{"compound": "thermal atomic layer deposition of iridium from [Ir(C2H4)2(acac)] and O3 on the Ir(211) surface", "system": "doses: 10 Pa for 2 s then 100 Pa for 10 s, with 5 s purges, acac: acetylacetonate", "method": "a mean-field microkinetic model on rev-vdW-DF2 (worse than guessing on published processes)", "remark": "this model missed its lab check; every site acts as a step edge in the model; the model has no sink for the precursor's carbon, so any that stays limits growth; crowding rests on a rough rule; self-limited growth", "net Ir growth per cycle (200 °C) [atoms/nm²]": 1.3, "net Ir growth per cycle (300 °C) [atoms/nm²]": 3.3}